DFT results

Task: estimate the r²SCAN result for GaZn5 (space group P4/mmm, no. 123).
Answer: formation enthalpy 0.05 eV per atom

Task: estimate the r²SCAN result for MoTa (space group P21/m, no. 11).
Answer: formation enthalpy -0.19 eV per atom